First-principles data

AcCoAl [C2/m, no. 12], (1 0 0) facet, non-spin-polarized by r²SCAN → surface energy per unit area 0.67 J m⁻²
InV2O4 [I41/amd, no. 141] by r²SCAN → largest atomic magnetic moment 1.81 Bohr magnetons, μ_0M 0.00 T, magnitude of the spin polarisation of the Fermi-level density of states 0.00 %, E(lowest non-FM order) − E(FM) -75 meV per magnetic atom
indium monoselenide (InSe) [Pnnm, no. 58] by evGW0 → calculated E_g 1.35 eV [lab value: InSe (phase not stated): band gap = 1.3 eV (298 K, direct, bulk)]
K2Ag8MnAl5F28 [P2/m, no. 10], (0 1 0) facet by the study of adsorption in HSE06 (starting from r2SCAN+rVV10's structures) (remark: on one of two sides that nearly tie) → HSE06 adsorption energy of CO -0.74 eV
lanthanum rhodate (LaRhO3) [Cmcm, no. 63] by HSE06 → heat of formation -2.23 eV/atom
MnCoPdSn [F-43m, no. 216] by r²SCAN → average volume per atom 15.2 Å3/atom
HgMnTe3O12 [R-3, no. 148] by r2SCAN+U → net magnetization 0.00 μB/atom
Tl2Te [P63/mmc] by r2SCAN+rVV10 → shear modulus 10 GPa, elastic modulus (E) 25 GPa